polar orthorhombic (Pca21) ZrO2 with Y on 6.25% of the cation sites and compensating vacancies on 1.56% of the O sites, stress-free, one quasi-random Zr30Y2O63 cell, single domain, axis 1 the long one and 3 along the polarization as counted from fluorite | HSE06 hybrid DFT (remark: not checked against measurements) | elastic constant C11 335 GPa | elastic constant C22 388 GPa | elastic constant C33 388 GPa | elastic constant C23 129 GPa | elastic constant C13 101 GPa | elastic constant C12 133 GPa
amorphous ternary oxide containing gallium and zinc in a mole ratio of 1 to 1, O atom (bonded to 2 Ga and 2 Zn; 2.87 Å from the defect) at an O vacancy (charge +2; the missing O was bonded to 1 Ga and 3 Zn; nearest metals Zn at 2.0 Å, Zn at 2.3 Å, Zn at 2.5 Å, Ga at 3.2 Å and Ga at 3.2 Å) | r2SCAN meta-GGA (remark: not checked against measurements; a learned potential made the glass; includes a lasting rearrangement of the glass; without the cell's charged background, about 0.2 eV higher per unit of positive charge; with the core hole its sign may differ) | O 1s binding energy shift in the initial-state approximation, relative to the O mean in the pristine film 0.47 eV | initial-state O 1s core-level binding energy shift relative to the same atom in the defect-free structure 0.33 eV
wurtzite AlN with Sr on 8.33% of the cation sites and Hf on 8.33% of the cation sites, stress-free, one quasi-random Al40Sr4Hf4N48 cell | r2SCAN+rVV10 (remark: not checked against measurements) | cell length a 3.215 Å | c 5.089 Å
Cu2O(100) with 5.6 bridging OH per nm² (a model of copper's native oxide), reaction [C2H3O2]* + HfCl4 → Cl* + [C2H3O2]HfCl3* at a full inhibitor layer of acetic acid (bound by AcOH + OH* → C2H3O2* + H2O; 5.6 per nm²), less one molecule per cell,, 1.43 nm² cell | HSE06-D3(BJ)//r2SCAN+rVV10 (remark: not checked against measurements) | reaction energy before product desorption, relative to the separated reactants -1.29 eV
dimer-reconstructed Si(100)-(2×1) surface with each dimer atom capped by one H, etch step (*Si)Si(OH)3 + H2O2(g) → *Si(OH) + Si(OH)4(g) (H2O2 breaking the last Si-Si back bond; once the site has reacted with 2 H2O), surface unit cell of 1.18 nm² | transition-state theory on RPBE//r2SCAN+rVV10 (remark: r2SCAN+rVV10 missed its lab check on barriers; a lower path may exist) | log10 of the rate per vacant site in s⁻¹ for barrier crossing from the gas phase, 1 Torr and 25 °C -15.0 | log10 of the rate per vacant site in s⁻¹ for barrier crossing from the gas phase, 1 Torr and 250 °C -8.2 | log10 of the rate per vacant site in s⁻¹ for barrier crossing from the gas phase, 1 Torr and 600 °C -4.4
gaseous HfCp(NH2)3, name: triamido(cyclopentadienyl)hafnium | B2GP-PLYP-D3(BJ)//ωB97X-D3(BJ) (remark: not checked against measurements; the ion is at best metastable) | adiabatic electron affinity -0.80 eV | vertical photodetachment energy of the anion 0.31 eV
gas-phase reaction Zr(MeCp)H3 → Zr(MeCp)H2 + H | ωB97M-V//PBE0-D3(BJ) (remark: not checked against measurements) | reaction enthalpy for bond cleavage at 298 K 309.0 kJ mol⁻¹ | reaction Gibbs energy, Δ_rG, at T = 298 K and p = 1 bar 272 kJ mol⁻¹ | reaction Gibbs energy, Δ_rG, at T = 500 K and p = 1 bar 246 kJ mol⁻¹ | reaction Gibbs energy, Δ_rG, at T = 700 K and p = 1 bar 219 kJ mol⁻¹
single substitutional B impurity in the surface plane of Ru(10-11) | r2SCAN+rVV10 on rescaled rev-vdW-DF2 geometries (remark: the same calculation in rev-vdW-DF2 missed its lab check on pure metals) | substitution energy E_sub with BH3 gas minus 3/2 H2 as the B reservoir and solid Ru as the Ru reservoir -0.85 eV | E_seg (vs. equivalent site 4.4 Å deep, negative when this site is preferred) -1.82 eV